Simulation summary

compound & space group & case & theory & remark & minimum Pd–As interatomic distance in charge state +1 [angstrom] & Pd displacement from the ideal lattice site, charge state +1 [angstrom] \\
\hline
zinc-blende InAs & F-43m & Pd-on-In substitution & DD-RSH-CAM & this charge state isn't settled & 2.42 & 0.17 \\